DFT results

Crystal & Symmetry & Method & Lowest optical phonon frequency at Γ (imaginary shown as negative) [1/cm] & Average ε$_∞$ \\
\hline
PbYGaO4 & I4mm & PBE & -68.82 & 5.871 \\